[DFT (r2SCAN)] In_As near the HfO₂/In-terminated InAs(001) interface, 1.1 Å into the InAs from interface 2, the lower cation-terminated (001) face of InAs against HfO2, at a site bonded to 4 In (remark: one site in one model; one charge is only metastable; includes a wider rearrangement of the stack; not converged with the cell's size; the same calculation in HSE06 missed its lab check): defect transition level (+4/+3) above E_V of InAs = 0.46 eV, defect transition level (+4/+2) above E_V of InAs = 0.09 eV, defect transition level (+3/+2) above E_V of InAs = -0.28 eV, defect transition level (+2/0) above E_V of InAs = 0.21 eV
[hybrid DFT (HSE06)] In dangling bond (back-bonded to two As and one O) near the Al₂O₃/In-terminated InAs(001) interface, 0.5 Å into the InAs from interface 2, the lower cation-terminated (001) face of InAs against Al2O3 (remark: one site in one model; one charge is only metastable; this method failed its lab check on Si and SiC): defect transition level (0/-1) above E_V of InAs = 1.31 eV